DFT results

HfZr3C2 (space group #164), As at infinite dilution | r2SCAN meta-GGA | heat of solution of arsenic on the carbon sublattice: -1.21 eV | heat of solution of arsenic on the carbon sublattice at the solubility limit: 2.10 eV | ΔV per As-for-C substitution: 11.3 Å^3